We ran r²SCAN on C2GdMo (space group Pnma) and found that its rigidity modulus is 103 GPa, its Young's modulus is 264 GPa, its Poisson coefficient is 0.28, its crystal density is 8.68 g/cm^3, its modulus of hydrostatic compression is 197 GPa and its universal elastic anisotropy index is 0.38.
We ran r²SCAN on AsCTi2 (space group R3m) and found that its rigidity modulus is 65.7 GPa, its Young's modulus is 175 GPa, its Poisson coefficient is 0.33, its crystal density is 5.72 g/cm^3, its modulus of hydrostatic compression is 173 GPa and its universal elastic anisotropy index is 2.1.
When Au2MgSc (space group P4/mmm) is calculated with r²SCAN, the rigidity modulus is 36.8 GPa, the Young's modulus is 98.0 GPa, the Poisson coefficient is 0.33, the crystal density is 10.4 g/cm^3, the modulus of hydrostatic compression is 96.1 GPa and the universal elastic anisotropy index is 1.0.
When Ca3Mn4O12Sr (space group Pm) is calculated with r²SCAN+U, the rigidity modulus is 111 GPa, the Young's modulus is 279 GPa, the Poisson coefficient is 0.26, the crystal density is 4.90 g/cm^3, the modulus of hydrostatic compression is 191 GPa and the universal elastic anisotropy index is 0.03.
We ran r²SCAN+rVV10 on MgTe5Zn4 (space group P3m1) and found that its rigidity modulus is 21.0 GPa, its Young's modulus is 55.0 GPa, its Poisson coefficient is 0.31, its crystal density is 5.27 g/cm^3, its modulus of hydrostatic compression is 48.5 GPa and its universal elastic anisotropy index is 0.36.
When lanthanum hexaboride (LaB6) (space group Pm-3m) is calculated with r²SCAN, the rigidity modulus is 140 GPa, the Young's modulus is 334 GPa, the Poisson coefficient is 0.19, the crystal density is 4.72 g/cm^3, the modulus of hydrostatic compression is 181 GPa and the universal elastic anisotropy index is 0.97. In the lab, it shows a Young's modulus of 400 GPa, a Poisson's ratio of 0.2, a density of 4.73 g/cm³ and a bulk modulus of 173 GPa (CaB6 type).
We ran r²SCAN on AgGe3Sr2 (space group Fmmm) and found that its rigidity modulus is 38.9 GPa, its Young's modulus is 94.2 GPa, its Poisson coefficient is 0.21, its crystal density is 5.49 g/cm^3, its modulus of hydrostatic compression is 51.8 GPa and its universal elastic anisotropy index is 0.50.
When AsPrTe (space group Pnma) is calculated with r²SCAN+rVV10, the rigidity modulus is 42.4 GPa, the Young's modulus is 105 GPa, the Poisson coefficient is 0.24, the crystal density is 6.89 g/cm^3, the modulus of hydrostatic compression is 66.9 GPa and the universal elastic anisotropy index is 0.31.